{"compound": "Ca4AuAl", "space_group": "P21/m", "system": "197Au Mössbauer spectrum", "method": "r²SCAN", "quadrupolar splitting for Au [mm/s]": 1.13, "Vzz(Au) [×10²¹ V/m²]": 10.6, "ηQ(Au)": 0.06}
{"compound": "rhombohedral Ba2NiZn2", "space_group": "R-3m, No. 166", "method": "r²SCAN", "net spin moment [μB/atom]": 0.00}
{"compound": "hexagonal SmMgPt", "space_group": "P-62m, No. 189", "system": "neutral Sm monovacancy, samarium chemical potential at its upper limit", "method": "r²SCAN", "ΔEf without atomic relaxation [eV]": 3.20}
{"compound": "cubic Ba2PtInO6", "space_group": "Fm-3m, No. 225", "method": "r²SCAN", "Curie point [K]": 140, "magnon stiffness [meV Å²]": 405, "magnetic exchange stiffness (Aex) [pJ/m]": 1.2}
{"compound": "orthorhombic Ca2InN", "space_group": "Cmcm, No. 63", "method": "HSE06+SOC", "intrinsic S at T = 300 K (DOS scattering model) [μV K⁻¹]": -5}
{"compound": "rhombohedral LaRuIr2Al4", "space_group": "R-3m, No. 166", "method": "r²SCAN", "Vzz(Ir) [×10²¹ V/m²]": -2.46, "ηQ(Ir)": 0.00, "Ir quadrupolar coupling constant CQ (absolute value) [MHz]": 48.5, "frequency of the uppermost Ir NQR line [MHz]": 24.3}
{"compound": "amorphous O66.67Ti33.33", "system": "Ni-on-Ti substitution, average over sites", "method": "r²SCAN", "remark": "the same calculation in HSE06 failed its lab check; a learned potential made the glass", "transition level ε(−1/−2) measured from the VBM [eV]": 1.31, "transition level ε(−2/−3) measured from the VBM [eV]": 3.04}
{"compound": "trigonal Fr2LiCrCl6", "space_group": "P-3m1, No. 164", "method": "r²SCAN+SOC", "magnetocrystalline anisotropy constant [MJ/m³]": 0.0032, "E_MAE [meV per magnetic atom]": 0.0054}
{"compound": "DyVO3", "space_group": "P21/c", "method": "r²SCAN+U shifted to the HSE06 gap", "static refractive index n(0)": 2.15, "high-frequency relative permittivity": 4.64, "index of refraction n for 589 nm light": 2.24, "birefringence in the long-wavelength limit": 0.099, "birefringence at 589 nm": 0.178, "Abbe number": 14}
{"compound": "tetragonal NiAuAl2", "space_group": "P4/mmm, No. 123", "method": "r²SCAN", "Au quadrupolar coupling constant CQ (absolute value) [MHz]": 5.08, "frequency of the uppermost Au NQR line [MHz]": 2.54}
{"compound": "tetragonal UNpIr6", "space_group": "P4/mmm, No. 123", "method": "r²SCAN", "average partial charge on uranium by Bader partitioning [e]": 1.63, "average partial charge on neptunium by Bader partitioning [e]": 1.54, "average partial charge on iridium by Bader partitioning [e]": -0.53}
{"compound": "amorphous Co71B29 (at.%)", "method": "r²SCAN", "remark": "a learned potential made the glass", "elastic modulus [GPa]": 181.179}